Calculated properties

Compound & Symmetry & Method & Bulk modulus [GPa] \\
\hline
Cd$_{3}$PI$_{3}$ & Pm & r²SCAN & 20 \\